Computed values

[r²SCAN+rVV10] rhombohedral CdSnAsP in R3m: cadmium 4d density of states at the Fermi energy per eV per cadmium atom = 0.007, tin 5s density of states at the Fermi energy per eV per tin atom = 0.009, tin 5p density of states at the Fermi energy per eV per tin atom = 0.007, arsenic 4s density of states at the Fermi energy per eV per arsenic atom = 0.004, arsenic 4p density of states at the Fermi energy per eV per arsenic atom = 0.033, phosphorus 3p density of states at the Fermi energy per eV per phosphorus atom = 0.098
[r²SCAN+U+rVV10] monoclinic Bi2MnCl8 in C2/m: V/N = 25.2 Å^3/atom
[r²SCAN] trigonal Cs3HgCd2F9 in P-3m1: ⟨V_Bader⟩(Cs) = 32.2 Å³, ⟨V_Bader⟩(Hg) = 17.5 Å³, ⟨V_Bader⟩(Cd) = 13.9 Å³, ⟨V_Bader⟩(F) = 14.8 Å³
[r²SCAN] LaAsS3 in Pna21: linear pressure coefficient of Eg = -67.3 meV/GPa, computed slope of Eg versus the natural logarithm of volume = 3.08 eV, computed aV (lowest direct gap) = 1.63 eV, bulk modulus = 45.8 GPa
[r²SCAN] orthorhombic BaPbO3: linear pressure coefficient of Eg = 5.7 meV/GPa, computed slope of Eg versus the natural logarithm of volume = -0.67 eV, computed aV (lowest direct gap) = -0.67 eV, bulk modulus = 118 GPa
[r²SCAN] tetragonal YPtCuGa2 in P4/nmm: number of electrons in occupied 4d states per Y atom = 1.9, centroid of the occupied Y 4d PDOS (EF = 0) = -2.57 eV, number of electrons in occupied 5d states per Pt atom = 9.0, centroid of the occupied Pt 5d PDOS (EF = 0) = -3.82 eV, number of electrons in occupied 3d states per Cu atom = 9.7, centroid of the occupied Cu 3d PDOS (EF = 0) = -3.29 eV
[r²SCAN] monoclinic Cr2NiIr2 in C2/m: bulk modulus B0 = 219 GPa
[r²SCAN] orthorhombic ZrMnAl in Amm2: formation energy = -0.42 eV/atom
[r²SCAN] monoclinic Mg5Zr7 in Cm: C44 = 26.8 GPa, C55 = 26.9 GPa, C66 = 30.7 GPa, C15 = -9.0 GPa, C25 = 8.3 GPa, C35 = -0.4 GPa
[r²SCAN] monoclinic CsAg2HfF8 in C2/m: on-site magnetic moment m_Ag = 0.30 Bohr magnetons
[r²SCAN+rVV10] Ni2GaTe3 in P-3m1: nickel 3d density of states at the Fermi energy per eV per nickel atom = 0.35, gallium 4s density of states at the Fermi energy per eV per gallium atom = 0.11, gallium 4p density of states at the Fermi energy per eV per gallium atom = 0.32, tellurium 5s density of states at the Fermi energy per eV per tellurium atom = 0.025, tellurium 5p density of states at the Fermi energy per eV per tellurium atom = 0.25
[r²SCAN+rVV10] orthorhombic LiTlUTe3 in Cmcm: V/N = 32.0 Å^3/atom
[r²SCAN] rhombohedral MgCu8In3 in R3m: minimum Cu–Cu interatomic distance = 2.47 angstrom, dNN(Cu–In) = 2.86 angstrom, dNN(Mg–Cu) = 2.89 angstrom
[r²SCAN] Ba4In2N in I41/amd: formation energy = -0.58 eV/atom
[r²SCAN] tetragonal LiCe5S8 in I-4: number of electrons in occupied 5d states per Ce atom = 1.7, number of electrons in occupied 4f states per Ce atom = 1.2, centroid of the occupied Ce 4f PDOS (E_VBM = 0) = -0.30 eV, number of electrons in occupied 3p states per S atom = 4.6, centroid of the occupied S 3p PDOS (E_VBM = 0) = -3.16 eV
[r²SCAN] orthorhombic Sr3PdAu2 in Cmmm: V/N = 26.8 Å^3/atom
[r²SCAN] calcite-type MgCO3: basal-plane hole effective mass = 2.3 mₑ
[r²SCAN] monoclinic SrCa3Mg4Si8O24 in P2: E(VB) − E(VB−1) = 0.02 eV
[r²SCAN+U shifted to the HSE06 gap] SrCrSn(PO4)3 in R-3: photon energy at which the direct absorption coefficient reaches 1 μm⁻¹ = 6.18 eV, computed excess of the optical onset over the energy gap = 0.80 eV, photon energy at which the direct absorption coefficient reaches 10 μm⁻¹ = 6.37 eV, coefficient of direct absorption for 589 nm light = 0.00 per μm, photovoltaic efficiency limit of a 0.5 μm film from direct optical transitions = 0.0 %
[r²SCAN] tetragonal ScV2Pd9 in P4/mmm: D(EF) = 0.52 per eV per atom
[r²SCAN] tetragonal SrLa3In4 in P4/mmm: number of electrons in occupied 5d states per La atom = 2.2, centroid of the occupied La 5d PDOS (EF = 0) = -1.74 eV, number of electrons in occupied 4f states per La atom = 0.1, centroid of the occupied La 4f PDOS (EF = 0) = -0.91 eV, number of electrons in occupied 5s states per In atom = 1.3, centroid of the occupied In 5s PDOS (EF = 0) = -5.30 eV
[r²SCAN+rVV10] tetragonal Cs3Ag2Br7 in I4/mmm: abs. cross section per particle volume (small sphere in water, 400–700 nm) = 7.7 μm²/μm³, abs. cross section per particle volume (small sphere in water, 700–1350 nm) = 31 μm²/μm³
[r²SCAN+rVV10] rhombohedral Ba2CoIr in R3m: ε′(633 nm) = 1.9, imaginary part of the dielectric function at 633 nm = 14
[r²SCAN+SOC] trigonal Bi2Sn2Se5 in P-3m1: bandgap (r2SCAN, SOC included) = 0.00 eV
[r²SCAN] orthorhombic SrNi2Al5 in Immm: reflectivity for light of wavelength 450 nm = 50 %, reflectivity for light of wavelength 550 nm = 51 %, reflectivity for light of wavelength 633 nm = 48 %, reflectivity for light of wavelength 650 nm = 49 %
[r²SCAN] orthorhombic Sc3Ir in Pnma: formation energy = -0.66 eV/atom
[r²SCAN] tetragonal Y2Pd3AgGa4 in P-4m2: abs. cross section per particle volume (small sphere in water, 400–700 nm) = 30 μm²/μm³, abs. cross section per particle volume (small sphere in water, 700–1350 nm) = 4.2 μm²/μm³
[r²SCAN+rVV10 shifted to the HSE06 gap] C15H15O2RuS in P-1: photon energy at which the direct absorption coefficient reaches 1 μm⁻¹ = 3.25 eV, computed excess of the optical onset over the energy gap = 0.07 eV, photon energy at which the direct absorption coefficient reaches 10 μm⁻¹ = 3.83 eV, coefficient of direct absorption for 589 nm light = 0.00 per μm, photovoltaic efficiency limit of a 0.5 μm film from direct optical transitions = 1.2 %
[r²SCAN+U] monoclinic Li4BiMnO6 in C2: TCW = -23 K
[r²SCAN] monoclinic Co2Rh in C2/m: maximum ρλ over the transport axes = 12.0 ×10⁻¹⁶ Ω m², current spin polarization = 46 %
[r²SCAN] FeNi3Rh2 in C2/m: minimum Ni–Ni interatomic distance = 2.52 angstrom, dNN(Fe–Rh) = 2.54 angstrom
[r²SCAN] orthorhombic MgCoSi2 in Cmcm: C11 = 239 GPa, C12 = 44.1 GPa, C13 = 151 GPa, C22 = 192 GPa, C23 = 48.4 GPa, C33 = 173 GPa